Simulation summary

amorphous InGaZnO4 (cooled at 270 K/ps), In atom (bonded to 5 O; 2.53 Å from the defect) at interstitial H (charge +1; as a hydroxyl; nearest metals Zn at 2.3 Å, In at 2.5 Å, Zn at 2.8 Å, In at 2.9 Å and Zn at 3.1 Å) | LAK on r2SCAN geometries (remark: such values missed their lab check, which had only other elements; a learned potential made the glass) | quadrupole coupling constant C_Q of ¹¹⁵In 156 MHz